According to transition-state theory on optB88-vdW//r²SCAN+rVV10, tricarbonyl(trimethylenemethane)ruthenium adsorbed on a full inhibitor layer of acetic acid (bound by AcOH + OH* → C2H3O2* + H2O; 3.4 per nm²) on OH-terminated a-WO₃ (4.1 OH/nm²) as a model for tungsten native oxide (1.46 nm² cell) (remark: not checked against measurements; one patch of a glass that a learned potential made; with estimated vibrations) has an activation energy of non-dissociative desorption at 250 °C (Arrhenius) of 0.74 eV, a log10 of the molecular desorption rate constant in s⁻¹ at 150 °C of 8.7, a log10 of the molecular desorption rate constant in s⁻¹ at 250 °C of 10.4 and a log10 of the molecular desorption rate constant in s⁻¹ at 350 °C of 11.5.
At the transition-state theory on HSE06-D3(BJ)//r²SCAN+rVV10 level, RuO4 adsorbed on a full inhibitor layer of octylphosphonic acid (bound by OctPO3H2 + NH2* → PC8H18O3* + NH3; 4.3 per nm²) on a-Si₃N₄ surface bearing 4.3 NH₂ groups and 4.3 NH groups per nm² (1.16 nm² cell) (remark: not checked against measurements; one patch of a glass that a learned potential made; the slab has a lower form; with estimated vibrations) shows an activation energy of non-dissociative desorption at 250 °C (Arrhenius) of 0.28 eV, a log10 of the molecular desorption rate constant in s⁻¹ at 150 °C of 12.0 and a log10 of the molecular desorption rate constant in s⁻¹ at 250 °C of 12.7.
At the transition-state theory on r²SCAN+rVV10 level, bis(ethylbenzene)molybdenum adsorbed on a full inhibitor layer of ethanol (bound by EtOH → C2H5O* + ½ H2; 5.9 per nm²), less one molecule per cell, on bare Mo(110) surface (1.54 nm² cell) (remark: not checked against measurements; the reference layer relaxed to a lower form; with estimated vibrations) shows an activation energy of non-dissociative desorption at 250 °C (Arrhenius) of 0.68 eV, a log10 of the frequency factor for molecular desorption in s⁻¹ at 250 °C of 18.4, a log10 of the molecular desorption rate constant in s⁻¹ at 150 °C of 10.3, a log10 of the molecular desorption rate constant in s⁻¹ at 250 °C of 11.8 and a log10 of the molecular desorption rate constant in s⁻¹ at 350 °C of 12.9.
According to transition-state theory on r²SCAN+rVV10, Mo(CO)6 adsorbed on amorphous SiO₂ surface bearing 4.1 OH groups per nm² (1.45 nm² cell) (remark: not checked against measurements; one patch of a glass that a learned potential made; the slab has a lower form) has an activation energy of non-dissociative desorption at 250 °C (Arrhenius) of 0.64 eV, a log10 of the frequency factor for molecular desorption in s⁻¹ at 250 °C of 17.6, a log10 of the molecular desorption rate constant in s⁻¹ at 150 °C of 9.9, a log10 of the molecular desorption rate constant in s⁻¹ at 250 °C of 11.4, a log10 of the molecular desorption rate constant in s⁻¹ at 350 °C of 12.3 and a log10 of the molecular desorption rate constant in s⁻¹ at 450 °C of 13.0.
According to transition-state theory on r²SCAN+rVV10, (cyclopentadienyl)trimethoxohafnium adsorbed on bare Cu(111) surface (0.88 nm² cell) has an activation energy of non-dissociative desorption at 250 °C (Arrhenius) of 1.26 eV, a log10 of the frequency factor for molecular desorption in s⁻¹ at 250 °C of 20.2, a log10 of the molecular desorption rate constant in s⁻¹ at 150 °C of 5.1, a log10 of the molecular desorption rate constant in s⁻¹ at 250 °C of 8.0, a log10 of the molecular desorption rate constant in s⁻¹ at 350 °C of 10.0 and a log10 of the molecular desorption rate constant in s⁻¹ at 450 °C of 11.3.
According to transition-state theory on rev-vdW-DF2//r²SCAN+rVV10, HfCl4 adsorbed on a full inhibitor layer of ethanol (bound by EtOH + OH* → C2H5O* + H2O; 5.4 per nm²), less one molecule per cell, on amorphous Al₂O₃ surface bearing 7.2 OH groups per nm² (1.11 nm² cell) (remark: not checked against measurements; one patch of a glass that a learned potential made; the slab has a lower form; with estimated vibrations) has an activation energy of non-dissociative desorption at 250 °C (Arrhenius) of 1.25 eV, a log10 of the molecular desorption rate constant in s⁻¹ at 150 °C of 2.8, a log10 of the molecular desorption rate constant in s⁻¹ at 250 °C of 5.6 and a log10 of the molecular desorption rate constant in s⁻¹ at 350 °C of 7.6.
According to transition-state theory on optB88-vdW//r²SCAN+rVV10, dichlorobis(cyclopentadienyl)hafnium adsorbed on a full inhibitor layer of aniline (bound by aniline → C6H6N* + ½ H2; 1.9 per nm²) on bare Ru(0001) surface (1.57 nm² cell) (remark: not checked against measurements; with estimated vibrations) has an activation energy of non-dissociative desorption at 250 °C (Arrhenius) of 1.14 eV, a log10 of the molecular desorption rate constant in s⁻¹ at 150 °C of 5.0, a log10 of the molecular desorption rate constant in s⁻¹ at 250 °C of 7.6 and a log10 of the molecular desorption rate constant in s⁻¹ at 350 °C of 9.4.
At the transition-state theory on rev-vdW-DF2//r²SCAN+rVV10 level, tetrakis(dimethylamido)zirconium adsorbed on a full inhibitor layer of bis(dimethylamino)dimethylsilane (bound by SiMe2(NMe2)2 → SiC4H12N* + C2H6N*; 1.1 per nm²), less one molecule per cell, on bare TiN(100) (1.78 nm² cell) (remark: not checked against measurements; its electronic state is in doubt; with estimated vibrations) shows an activation energy of non-dissociative desorption at 250 °C (Arrhenius) of 2.74 eV, a log10 of the molecular desorption rate constant in s⁻¹ at 150 °C of -8.0, a log10 of the molecular desorption rate constant in s⁻¹ at 250 °C of -1.8 and a log10 of the molecular desorption rate constant in s⁻¹ at 350 °C of 2.4.
According to transition-state theory on r²SCAN+rVV10, bis(ethylcyclopentadienyl)ruthenium adsorbed on a full inhibitor layer of aniline (bound by aniline + OH* → C6H6N* + H2O; 2.3 per nm²) on hydroxylated m-ZrO₂(-111) with 4.5 × 10¹⁴ bridging OH/cm² (1.33 nm² cell) (remark: not checked against measurements; with estimated vibrations) has an activation energy of non-dissociative desorption at 250 °C (Arrhenius) of 0.90 eV, a log10 of the frequency factor for molecular desorption in s⁻¹ at 250 °C of 18.2, a log10 of the molecular desorption rate constant in s⁻¹ at 150 °C of 7.5, a log10 of the molecular desorption rate constant in s⁻¹ at 250 °C of 9.5 and a log10 of the molecular desorption rate constant in s⁻¹ at 350 °C of 10.9.
According to transition-state theory on rev-vdW-DF2//r²SCAN+rVV10, MoCl5 adsorbed on a full inhibitor layer of acetic acid (bound by AcOH + OH* → C2H3O2* + H2O; 4.1 per nm²), less one molecule per cell, on amorphous TiO2 with 4.1 OH per nm² (1.46 nm² cell) (remark: not checked against measurements; one patch of a glass that a learned potential made; with estimated vibrations) has an activation energy of non-dissociative desorption at 400 °C (Arrhenius) of 0.94 eV, a log10 of the molecular desorption rate constant in s⁻¹ at 250 °C of 9.5, a log10 of the molecular desorption rate constant in s⁻¹ at 400 °C of 11.5 and a log10 of the molecular desorption rate constant in s⁻¹ at 550 °C of 12.8.
According to transition-state theory on optB88-vdW//r²SCAN+rVV10, bis(acetylacetonato)dicarbonylruthenium adsorbed on AlN(0001) with 3/4 ML NH₂ and 1/4 ML NH₃ on the top-layer Al atoms (1.00 nm² cell) (remark: not checked against measurements; crowded by its periodic images; the polar slab has an unscreened field) has an activation energy of non-dissociative desorption at 250 °C (Arrhenius) of 0.84 eV, a log10 of the molecular desorption rate constant in s⁻¹ at 150 °C of 9.1, a log10 of the molecular desorption rate constant in s⁻¹ at 250 °C of 11.1 and a log10 of the molecular desorption rate constant in s⁻¹ at 350 °C of 12.4.
At the transition-state theory on optB88-vdW//r²SCAN+rVV10 level, MoO2Cl2 adsorbed on a full inhibitor layer of 3-hexyne (bound by hexyne → C6H9* + ½ H2; 3.0 per nm²) on bare Pt(111) surface (1.67 nm² cell) (remark: not checked against measurements; with estimated vibrations) shows an activation energy of non-dissociative desorption at 400 °C (Arrhenius) of 0.69 eV, a log10 of the molecular desorption rate constant in s⁻¹ at 250 °C of 9.8, a log10 of the molecular desorption rate constant in s⁻¹ at 400 °C of 11.3 and a log10 of the molecular desorption rate constant in s⁻¹ at 550 °C of 12.2.
According to transition-state theory on rev-vdW-DF2//r²SCAN+rVV10, (tert-butylimido)tris(dimethylamido)tantalum adsorbed on a full inhibitor layer of butanethiol (bound by BuSH → C4H9* + S* + ½ H2; 2.7 per nm²) on bare W(110) surface (1.48 nm² cell) (remark: not checked against measurements; with estimated vibrations) has an activation energy of non-dissociative desorption at 250 °C (Arrhenius) of 0.71 eV, a log10 of the molecular desorption rate constant in s⁻¹ at 150 °C of 11.3 and a log10 of the molecular desorption rate constant in s⁻¹ at 250 °C of 12.9.
According to transition-state theory on HSE06-D3(BJ)//r²SCAN+rVV10, MoCl5 adsorbed on a full inhibitor layer of ethanol (bound by EtOH + OH* → C2H5O* + H2O; 5.9 per nm²), less one molecule per cell, on amorphous HfO2 with 6.7 OH per nm² (1.19 nm² cell) (remark: not checked against measurements; its electronic state is in doubt; one patch of a glass that a learned potential made; the adsorbed precursor has a lower state, perhaps behind a barrier; with estimated vibrations) has an activation energy of non-dissociative desorption at 400 °C (Arrhenius) of 0.63 eV, a log10 of the molecular desorption rate constant in s⁻¹ at 250 °C of 10.5, a log10 of the molecular desorption rate constant in s⁻¹ at 400 °C of 11.8 and a log10 of the molecular desorption rate constant in s⁻¹ at 550 °C of 12.7.
According to transition-state theory on r²SCAN+rVV10, MoO2Cl2 adsorbed on a full inhibitor layer of trimethoxy(propyl)silane (bound by Si(nPr)(OMe)3 + H* → SiC5H13O2* + CH4O; 1.6 per nm²) on amorphous Ta₂O₅ surface bearing 4.7 OH groups per nm² (1.27 nm² cell) (remark: not checked against measurements; one patch of a glass that a learned potential made; the slab has a lower form; with estimated vibrations) has an activation energy of non-dissociative desorption at 400 °C (Arrhenius) of 0.94 eV, a log10 of the frequency factor for molecular desorption in s⁻¹ at 400 °C of 17.8, a log10 of the molecular desorption rate constant in s⁻¹ at 250 °C of 8.8, a log10 of the molecular desorption rate constant in s⁻¹ at 400 °C of 10.8 and a log10 of the molecular desorption rate constant in s⁻¹ at 550 °C of 12.1.